## atomic O adsorbed on Si-terminated Mo3Si(110) precovered with 17.7 O per nm², 1.35 nm² cell
rev-vdW-DF2 results
remark: the surface itself rearranges; the layer rearranges into a lower form than its reference; the layer has a lower arrangement that the search missed; may include a further rebuilding of the surface
smallest bond length between O of the adsorbate and Si of the surface: 1.76 Å
smallest bond length between O of the adsorbate and Mo of the surface: 2.12 Å